DFT results

ordered NaSe$_{0.5}$S$_{0.5}$ in P6$_3$mc, (10$\bar{1}$0) in-plane biaxial strain of +1.6%, no out-of-plane cell relaxation | DFT (PBEsol) | calculated smallest valence-to-conduction band gap at the same k-point 0.681 eV
epsilon-Ti2N in P42/mnm, -2.4% biaxial strain in the (100) plane | HSE06 hybrid DFT (remark: doubtful: the k-mesh, or the interpolation on it, may be too coarse) | density of states within about 0.2 eV of the Fermi energy 0.314 states/eV per atom
CO$_2$ in P4$_2$/mnm, starting from the P41212 structure | r2SCAN meta-GGA (remark: doubtful: it includes the strain energy of another functional's geometry) | relative energy E$_{rel}$ (reference: R$\bar{3}$c structure) -1.28 meV per atom
Rh$_2$MnTi in P4/mmm | DFT (PBEsol) (remark: not the ground state; without LO-TO splitting) | top zone-centre optical mode 265 cm⁻¹
In$_5$PdY$_3$ in P$\bar{6}$2m | AM05 | density of states within about 0.2 eV of the Fermi energy 0.324 states/eV per atom
MgZnSe2 in R3m | r2SCAN meta-GGA | average volume per atom 24 Å³/atom
ordered Zr$_3$Mo$_{0.5}$W$_{0.5}$N$_6$ in Cm, +1.5% axial strain along [010] at fixed cross-section | PET-MAD-S 1.6 (machine-learned potential) | energy difference ΔE with respect to the unstrained lattice 3.323 meV per atom | uniaxial stress σ (positive in tension) 5.587 GPa
R-Nb2O5 in C2/m | DFT (PBEsol) | electron effective mass m* 0.60 mₑ [measured: Nb2O5 (α): electron mass = 4 m_e (oxygen-deficient, n-type, Seebeck effect)]
Sn$_4$Ni in P3$_1$21 | r2SCAN+rVV10 | ΔH$_f$ 0.0 eV/atom
Ni2AgCu5 in C2/m, -2% biaxial strain in the (010) plane | r2SCAN meta-GGA | density of states within about 0.2 eV of the Fermi energy 0.463 states/eV per atom | near-E$_F$ spin polarization -26.85 % | maximum atom-resolved spin moment 0.409 Bohr magnetons | average in-plane stress (tensile positive) -5.434 GPa
HgMn$_5$Se$_3$Te$_3$ in P3m1 | SevenNet-l3i5 (machine-learned potential) | lowest Γ-point phonon frequency excluding acoustic modes (imaginary reported as negative) 17.04 cm⁻¹
Co$_7$Rh in Fm$\bar{3}$m | WC | net magnetization 1.6 Bohr magnetons per atom
MgAuP in P63/mmc | DFT-LDA | average volume per atom 18 Å³/atom
CdPb$_3$SeTe$_3$ in Cm, at 6 GPa | DFT-LDA (remark: doubtful: the gap is so narrow that the bands may be crossed or inverted) | calculated bandgap energy 0.1 eV
Zr2Ni4GaSb in P-3m1, -1% uniaxial strain along [1-100] | MACE-MPA-0 (machine-learned potential) | energy difference ΔE with respect to the unstrained lattice 0.906 meV per atom | uniaxial stress σ (positive in tension) -1.904 GPa
Cu3In in Fm-3m | DFT (PBEsol) | average volume per atom 14 Å³/atom